gaseous MoCl2(NCMe)⁻ (quartet, anion of: (acetonitrile)dichloromolybdenum) was studied in ωB97X-D3(BJ) (remark: a ground state's spin is unsure), where its center–ligand internuclear distance R(Mo–Cl) equals 2.396 Å, its interatomic distance d(Mo-N) equals 2.004 Å, its θ_Cl-Mo-Cl equals 93 degrees and its Cl–Mo–N valence angle equals 131 degrees. Within ωB97X-D3(BJ), the reactant complex of the gas-phase protolysis MoO2Cl2 + (CH3)3CNH2 → MoO2((CH3)3CNH)Cl + HCl (spin multiplicity 1) is found to have a length of the Mo–Cl bond that is cleaved in the reaction of 2.35 Å, a Mayer bond order of the Mo–Cl bond broken in the reaction of 0.89, a length of the H–N bond that is cleaved in the reaction of 1.02 Å, a Mayer bond order of the H–N bond broken in the reaction of 0.95, a separation of the molybdenum and nitrogen atoms between which the reaction forms a bond of 2.29 Å and a Mayer bond order of the new Mo–N bond made by the reaction of 0.44. the product adduct in the gas-phase ligand-exchange reaction of MoCl5 with AlH(CH3)2 to give MoHCl4 and Al(CH3)2Cl (doublet state) was studied in ωB97X-D3(BJ), where its length of the Mo–Cl bond that is cleaved in the reaction equals 2.58 Å, its Mayer bond order of the Mo–Cl bond broken in the reaction equals 0.57, its length of the Al–H bond that is cleaved in the reaction equals 2.98 Å, its Mayer bond order of the Al–H bond broken in the reaction equals 0.00, its separation of the molybdenum and hydrogen atoms between which the reaction forms a bond equals 1.65 Å and its Mayer bond order of the new Mo–H bond made by the reaction equals 0.91. Within ωB97X-D3(BJ), gaseous MoCl4⁻ (quartet, anion of: molybdenum tetrachloride) is found to have a center–ligand internuclear distance R(Mo–Cl) of 2.333 Å, a minimum Cl-Mo-Cl angle of 92 degrees and a largest angle subtended at Mo by two Cl atoms of 119 degrees. Within ωB97X-D3(BJ), the proton-transfer transition state of the gas-phase ligand exchange MoCl4 + HN(CH3)2 → Mo(N(CH3)2)Cl3 + HCl (triplet pathway) is found to have a Mo···Cl separation in the bond undergoing cleavage of 2.77 Å, a Mo-Cl Mayer bond order (breaking bond) of 0.38, a H···N separation in the bond undergoing cleavage of 1.77 Å, a H-N Mayer bond order (breaking bond) of 0.08, a distance between the Mo and N atoms of the bond being made of 1.95 Å and a Mayer bond order of the forming Mo-N bond of 0.94. the homogeneous gas-phase protolytic reaction between MoCl5 and H2O2 producing Mo(OOH)Cl4 and HCl was studied in ωB97X-D3(BJ), where its reacting Mo-Cl bond length in reactant 1 equals 2.28 Å, its Mayer bond order in reactant 1 of the Mo–Cl bond involved in the reaction equals 1.13, its Hirshfeld partial charge on the Mo atom of the first reactant equals 0.65 e, its second reactant's reacting H–O bond length equals 0.97 Å and its MBO(H–O) for the reacting bond in the second reactant equals 0.98. the gas-phase reaction MoOCl4 + cyclo[OSiH2OSiH2] → MoO(OSiH2OSiH2Cl)Cl3 (second reactant: a molecular model of a siloxane ring of two Si; surface modeled: silica) was studied in ωB97X-D3(BJ) (remark: the new group bends back onto the metal, which a surface may not allow), where its d(Mo–Cl) of the broken bond in the product equals 3.16 Å, its Mo-Cl Mayer BO (cleaved bond, product) equals 0.20, its r_Mo–O (new bond, product geometry) equals 1.84 Å, its Mayer bond order of the product's new molybdenum–oxygen bond equals 0.98, its r_Si–Cl (new bond, product geometry) equals 2.07 Å and its Mayer bond order of the product's new silicon–chlorine bond equals 1.06. the MoOCl4 + H → MoOCl3 + HCl abstraction transition state in the gas phase (via the spin-doublet route) was studied in ωB97X-D3(BJ), where its Mo···Cl separation in the bond undergoing cleavage equals 2.27 Å, its Mo-Cl Mayer bond order (breaking bond) equals 1.07, its distance between the H and Cl atoms of the bond being made equals 2.54 Å and its Mayer bond order of the forming H-Cl bond equals 0.03. the gas-phase reaction MoCl5 + cyclo[CH2SiH2CH2SiH2] → Mo(CH2SiH2CH2SiH2Cl)Cl4 (second reactant: a molecular model of a carbosilane ring of two Si; surface modeled: a low-k organosilicate) was studied in ωB97X-D3(BJ), where its reacting Mo-Cl bond length in reactant 1 equals 2.28 Å, its Mayer bond order in reactant 1 of the Mo–Cl bond involved in the reaction equals 1.13, its Hirshfeld partial charge on the Mo atom of the first reactant equals 0.65 e, its second reactant's reacting Si–C bond length equals 1.89 Å, its MBO(Si–C) for the reacting bond in the second reactant equals 1.03 and its q_Hirshfeld(Si) at the reaction site in reactant 2 equals 0.34 e. Within ωB97X-D3(BJ), the gas-phase reaction MoCl5 + Si(NH2)(OSiH3)3 → Mo(NHSi(OSiH3)3)Cl4 + HCl (second reactant: a molecular model of an amino group on oxide; surface modeled: silicon oxynitride) is found to have a reacting Mo-Cl bond length in reactant 1 of 2.28 Å, a Mayer bond order in reactant 1 of the Mo–Cl bond involved in the reaction of 1.13, a Hirshfeld partial charge on the Mo atom of the first reactant of 0.65 e, a second reactant's reacting H–N bond length of 1.01 Å and a MBO(H–N) for the reacting bond in the second reactant of 0.93. the proton-transfer transition state of the gas-phase ligand exchange MoCl4 + (CH3)2NNH2 → Mo(CH3N(CH3)NH)Cl3 + HCl (triplet pathway) was studied in ωB97X-D3(BJ), where its Mo···Cl separation in the bond undergoing cleavage equals 2.72 Å, its Mo-Cl Mayer bond order (breaking bond) equals 0.41, its H···N separation in the bond undergoing cleavage equals 1.63 Å, its H-N Mayer bond order (breaking bond) equals 0.11, its distance between the Mo and N atoms of the bond being made equals 2.04 Å and its Mayer bond order of the forming Mo-N bond equals 1.24. Within ωB97X-D3(BJ), the gas-phase silylation MoCl4 + Si2H6 → Mo(SiH3)Cl3 + SiH3Cl is found to have a reacting Mo-Cl bond length in reactant 1 of 2.22 Å, a Mayer bond order in reactant 1 of the Mo–Cl bond involved in the reaction of 1.12, a Hirshfeld partial charge on the Mo atom of the first reactant of 0.61 e, a length of the Si-Si bond of the second reactant that undergoes reaction of 2.33 Å, a MBO(Si–Si) for the reacting bond in the second reactant of 0.95 and a q_Hirshfeld(Si) at the reaction site in reactant 2 of 0.2 e. Within ωB97X-D3(BJ), the transition state for the gas-phase protolysis reaction MoOCl4 + HCOOH → MoO(HCOO)Cl3 + HCl (via the spin-singlet route) is found to have a Mo···Cl separation in the bond undergoing cleavage of 4.21 Å, a Mo-Cl Mayer bond order (breaking bond) of 0.04, a H···O separation in the bond undergoing cleavage of 1.97 Å, a H-O Mayer bond order (breaking bond) of 0.00, a distance between the Mo and O atoms of the bond being made of 1.97 Å and a Mayer bond order of the forming Mo-O bond of 0.86. gaseous MoCl(CO)2⁻ (triplet, anion of: dicarbonylchloromolybdenum) was studied in ωB97X-D3(BJ), where its interatomic distance d(Mo-Cl) equals 2.419 Å, its center–ligand internuclear distance R(Mo–C) equals 1.908 Å, its θ_C-Mo-C equals 71 degrees, its θ_min(C–Mo–Cl) equals 144 degrees and its maximum C-Mo-Cl angle equals 145 degrees. Within ωB97X-D3(BJ), the gas-phase reaction MoCl5 + SiH3OSiOSiH3 → Mo(SiCl(OSiH3)2)Cl4 (second reactant: a molecular model of a twofold Si, which is a silylene; surface modeled: silica) is found to have a reacting Mo-Cl bond length in reactant 1 of 2.28 Å, a Mayer bond order in reactant 1 of the Mo–Cl bond involved in the reaction of 1.13 and a Hirshfeld partial charge on the Mo atom of the first reactant of 0.65 e. Within ωB97X-D3(BJ), the homogeneous gas-phase protolytic reaction between MoOF4 and HCl producing MoOClF3 and HF is found to have a newly formed Mo–Cl bond distance in product 1 of 2.26 Å, a Mayer bond order of the new Mo-Cl bond in the first product of 1.08, a q_Mo (Hirshfeld, product 1) of 1.05 e, a length of the newly formed H–F bond in the second product of 0.93 Å and a Mayer bond order of the second product's new hydrogen–fluorine bond of 0.97. gas-phase abstraction from MoCl4 by atomic hydrogen to form MoCl3 and HCl was studied in ωB97X-D3(BJ), where its reacting Mo-Cl bond length in reactant 1 equals 2.22 Å, its Mayer bond order in reactant 1 of the Mo–Cl bond involved in the reaction equals 1.12 and its Hirshfeld partial charge on the Mo atom of the first reactant equals 0.61 e. the gas-phase ligand exchange MoOCl3 + Si2H6 → MoH(O)Cl2 + SiH3SiH2Cl was studied in ωB97X-D3(BJ), where its reacting Mo-Cl bond length in reactant 1 equals 2.24 Å, its Mayer bond order in reactant 1 of the Mo–Cl bond involved in the reaction equals 1.09, its Hirshfeld partial charge on the Mo atom of the first reactant equals 0.76 e, its second reactant's reacting Si–H bond length equals 1.49 Å, its MBO(Si–H) for the reacting bond in the second reactant equals 0.95 and its q_Hirshfeld(Si) at the reaction site in reactant 2 equals 0.2 e. Within ωB97X-D3(BJ), the transition state for the gas-phase protolysis reaction MoO2Cl2 + HI → MoO2ClI + HCl (via the spin-singlet route) is found to have a Mo···Cl separation in the bond undergoing cleavage of 2.48 Å, a Mo-Cl Mayer bond order (breaking bond) of 0.66, a H···I separation in the bond undergoing cleavage of 1.77 Å, a H-I Mayer bond order (breaking bond) of 0.62, a distance between the Mo and I atoms of the bond being made of 2.86 Å and a Mayer bond order of the forming Mo-I bond of 0.63. Within ωB97X-D3(BJ), the exchange reaction MoBr4(g) + SiH2Cl2(g) → MoBr3Cl(g) + SiH2BrCl(g) is found to have a newly formed Mo–Cl bond distance in product 1 of 2.22 Å, a Mayer bond order of the new Mo-Cl bond in the first product of 1.13, a q_Mo (Hirshfeld, product 1) of 0.52 e, a length of the newly formed Si–Br bond in the second product of 2.20 Å, a Mayer bond order of the second product's new silicon–bromine bond of 1.18 and a charge on the silicon centre in the second product by Hirshfeld partitioning of 0.33 e. the insertion MoOCl3(g) + SiCl2(g) → MoO(SiCl3)Cl2(g) was studied in ωB97X-D3(BJ), where its d(Mo–Cl) of the broken bond in the product equals 3.70 Å, its Mo-Cl Mayer BO (cleaved bond, product) equals 0.04, its r_Mo–Si (new bond, product geometry) equals 2.47 Å, its Mayer bond order of the product's new molybdenum–silicon bond equals 0.96, its r_Si–Cl (new bond, product geometry) equals 2.03 Å and its Mayer bond order of the product's new silicon–chlorine bond equals 1.22.